{"formula": "ordered Sn0.4Ge0.6Se0.2Te0.8", "sg": "R3m", "xc": "r²SCAN", "hole eff. mass (directional harmonic avg.) [m₀]": 0.524}